When AuCoSe$_2$ in #160 is calculated with revPBE, the density of states within about 0.2 eV of the Fermi level is 0.884 states/eV per atom and the mean Fermi velocity is 3.444 10⁵ m/s.
When CrN in #187 is calculated with LAK, the calculated band gap is 0.00 eV.
When Ti$_2$WCoSi$_4$ in #6 is calculated with MACE-MPA-0 (machine-learned potential), the bulk modulus is 166 GPa.
We ran PW91 on Tl in P63/mmc (+1% biaxial strain in the (0001) plane, other dimensions held) and found that its density of states within about 0.2 eV of the Fermi level is 0.449 states/eV per atom, its mean Fermi velocity is 10.46 10⁵ m/s, its energy relative to the unstrained cell is 0.616 meV/atom and its mean in-plane stress, positive in tension is 0.578 GPa.